First-principles data

Crystal	Symmetry	Theory	Remark	E_mix (ref. Ag₂HgGeSTe₃ and Ag₂HgSiSTe₃, both Cm) [meV/atom]
Ag₄Hg₂SiGeS₂Te₆	#8	HSE12	doubtful: it includes the strain energy of another functional's geometry	-0.061